We ran HSE06 on Hf2CAs in #194 ((0001) plane strained biaxially by +2%, remaining dimensions unchanged) and found that its density of states within about 0.2 eV of the Fermi level is 0.363 states/eV per atom, its energy relative to the unstrained cell is 15.06 meV/atom and its mean in-plane stress, positive in tension is 7.250 GPa.

When YSc2InN4 in #47 is calculated with PET-OMat-S (machine-learned potential), the bulk modulus is 170 GPa.

We ran SevenNet-0 (machine-learned potential) on CsBe4Sb3 in P4/mmm (remark: without LO-TO splitting) and found that its highest zone-center phonon is 433 cm-1.

When Be2Ge in #225 is calculated with r2SCAN, the density is 3.910 g/cm³, the mean distance to the nearest neighbour is 2.321 Å, the lattice constant a is 5.360 Å and the mean distance from the Be site to its 4 nearest neighbours is 2.321 Å.